Simulation summary

Formula; Symmetry; Case; Method; Remark; Result
orthorhombic ordered Ge0.875Si0.125; Amm2; neutral V_Si defect, in the germanium-rich limit, using a cell of 32 atoms; PET-OMAD-S (machine-learned potential); -; formation energy E_f 2.20 eV
rhombohedral ordered In0.8Ga0.2Sb; R3m; -; r2SCAN; doubtful; density of states within about 0.2 eV of the Fermi energy 0.023 states/eV per atom
NiPt; C2/m; (100) surface, 8.7 Å film; PBEsol; doubtful: it includes the strain energy of another functional's geometry; surface energy 2.34 J/m^2
orthorhombic ordered W0.25Mo0.75S2; Pmm2; Sb_S defect (site 1 of 4), 1 in every 16 substituted; r2SCAN+rVV10; doubtful: the moment doesn't fit the electron count, so bands are partly filled on this k-mesh; "total magnetic moment per cell 0.875 μB; largest local spin magnetic moment μ_spin 0.163 μB"
rhombohedral gallium sulfide (GaS); R-3m; ultrathin sheet, 3L; vdW-DF; -; electron affinity χ 3.54 eV
ThSb; Fm-3m; (001) surface, 18.9 Å film; r2SCAN; -; density of states within about 0.2 eV of the Fermi energy 0.751 states/eV per atom
orthorhombic ordered RuP0.5As0.5; Pmn2_1; -; PET-MAD-S 1.6 (machine-learned potential); -; bulk modulus K 178 GPa
rhombohedral ordered GaTe0.5Se0.5; R3m; ultrathin sheet, 1 layer thick; r2SCAN+D3(BJ); -; "⟨dNN⟩ 2.497 Å; out-of-plane distance between the outermost atoms 4.844 Å; lattice parameter a 3.917 Å"
tetragonal Sn3PbSe3S; P4/mmm; -; r2SCAN; doubtful: the cell and its end members may not have kept one structure; excess enthalpy over a mechanical mixture of Pm-3m Sn3PbSe4 and Pm-3m Sn3PbS4 7.648 meV atom⁻¹
SnBiSbTe4; -; sheet; SCAN; doubtful; electron affinity χ 4.32 eV
trigonal ordered Mg0.5Cd0.5Te; P3m1; neutral V_Mg defect, supercell of 36 atoms; PBE; doubtful; "total magnetic moment per cell 0.488 μB; largest local spin magnetic moment μ_spin 0.086 μB"
orthorhombic ordered ZnS0.8Se0.2(100) surface; Imm2; 3.8 Å thick film; PBEsol; -; VBM depth below vacuum 6.02 eV
NbMoS4; P-6m2; W substituting for Nb, under +3% of biaxial strain in the (0001) plane, 1 in 4; GFN1-xTB (tight binding); -; density of states within about 0.4 eV of the Fermi energy 0.397 states/eV per atom
cubic Cs2SiCl6; Fm-3m; -; PBEsol; -; average volume per atom 29.0 Å^3/atom
trigonal ordered Sn0.125Ge0.875; P3m1; neutral V_Ge defect (site 4 of 7), in the tin-rich limit, using a cell of 32 atoms; PBEsol; -; formation energy E_f 2.16 eV
monoclinic PtPdCo2Si2Ge2; Pm; -; MACE-MPA-0 (machine-learned potential); -; "isotropic shear modulus μ (Hill approximation) 67.17 GPa; Young's modulus (Voigt–Reuss–Hill average) 176.9 GPa; maximum zone-centre phonon frequency ω_max of the modelled cell 338.4 cm^-1; excess enthalpy over a mechanical mixture of Pm PtPdCo2Si4 and Pm PtPdCo2Ge4 24.50 meV atom⁻¹"